First-principles data

RPBE on r2SCAN geometries gives Os diffusing by the vacancy mechanism in Ir (iridium) [Fm-3m] (substituting for Ir, as a complex with a vacant Ir site) an Os magnetic moment at the saddle point of 0.44 μ_B.
r²SCAN predicts that an Os<sub>Ti</sub> center in Ti<sub>5</sub>Si<sub>3</sub> (pentatitanium trisilicide) [P6<sub>3</sub>/mcm] (energetically preferred site among the inequivalent ones) has an Os magnetic moment of 0 μ_B, a trace of the relaxation volume tensor of -5.7 Å3, a closest Os-Ti contact of 2.55 Å and a closest Os-Si contact of 2.57 Å.